Calculated properties

N on O's site with added H near the interface of amorphous Al2O3 on amorphous InGaZnO4, 2.5 Å into the amorphous InGaZnO4 from interface 1 | r²SCAN (remark: one site in one model; one charge is only metastable; the glass itself may hold the carrier; the passivant doesn't stay bonded at the defect; includes a wider rearrangement of the stack; an unsure charge correction; its depth differs with its charge; the same calculation in HSE06 missed its lab check) | Fermi level above the amorphous InGaZnO4 VBM at which charge states +4 and +3 have equal formation energy 1.67 eV
Zn on Hf's site near the interface of amorphous HfO2 on amorphous InGaZnO4, 0.5 Å into the amorphous HfO2 from interface 2, at a site bonded to 8 O | r²SCAN (remark: one site in one model; a metastable level in HSE06; the glass itself may hold the carrier; involves a charge at which the stack's own anions bond to each other; not converged with the cell's size; the same calculation in HSE06 missed its lab check) | Fermi level above the amorphous InGaZnO4 VBM at which charge states 0 and -1 have equal formation energy 0.80 eV
V_O + N near the interface of a-SiO2 on a-InGaZnO4 (model 2), 1.3 Å into the a-InGaZnO4 from interface 2 | r²SCAN (remark: one site in one model; the glass itself may hold the carrier; the defect moves or rebonds away from this site; includes a wider rearrangement of the stack; an unsure charge correction; the same calculation in HSE06 missed its lab check) | Fermi level above the amorphous InGaZnO4 VBM at which charge states +5 and +2 have equal formation energy 0.77 eV